DFT results

MgPbF6 (space group R-3, rhombohedral), fixed CdPbF6 cell by r2SCAN meta-GGA -> average distance from each atom to its closest neighbor 2.035 angstrom, average Mg-site bond length (6 nearest neighbors) 2.028 angstrom
Sr2LuPO6 (space group Fm-3m, cubic), initial space group: Fm-3m by r2SCAN meta-GGA (remark: without LO-TO splitting) -> highest optical phonon frequency at Γ 845 cm-1
spinel zinc gallate (space group Fd-3m, cubic) by DFT (PBEsol) -> lattice thermal conductivity (κxx + κyy + κzz)/3 at 300 K 23.03 W/m-K, orientation-averaged phonon thermal conductivity at 300 K for isotopically pure material 23.39 W/m-K [observed: thermal conductivity 22.1 W/(m K) (spinel, single crystal, 298 K)]
Ba2HfZrO6 (space group P4/mmm), -1.6% biaxial strain in the (001) plane by r2SCAN meta-GGA -> lowest optical-branch frequency at the BZ center (negative for an imaginary mode) 39.99 cm-1
Sc2MnIr2Sn (space group P-3m1, trigonal) by MACE-MPA-0 (machine-learned potential) (remark: without LO-TO splitting) -> highest optical phonon frequency at Γ 220 cm-1
CdHg3Zn2Se6 (space group P3m1, trigonal), fixed CdHg3Zn2S6 cell by r2SCAN meta-GGA -> average distance from each atom to its closest neighbor 2.445 angstrom, average Se-site bond length (4 nearest neighbors) 2.492 angstrom
Hg5S2SeTe2 (space group C2/m), on the lattice of Sn5S2SeTe2 by PET-OMat-S (machine-learned potential) -> lowest optical-branch frequency at the BZ center (negative for an imaginary mode) -81.19 cm-1
HgSnZn2Te4 (space group I-4, tetragonal) by HSE06 hybrid DFT -> electron effective mass m* 0.23 m0
Y2PdRh (space group P4/mmm, tetragonal) by r2SCAN meta-GGA -> average volume per atom 20.7 Å3/atom
KBa2SbO5 (space group Immm) by DFT (PBEsol) -> electron effective mass m* 0.47 m0
CdZn2O3 (space group P3m1, trigonal) by DFT (PBEsol) -> formation energy -1.27 eV per atom
MgPb3Sn2Se6 (space group P3m1, trigonal), under +3.6% shear between [11-20] and [1-100] by DFT (PBEsol) (remark: without LO-TO splitting) -> highest optical phonon frequency at Γ 237 cm-1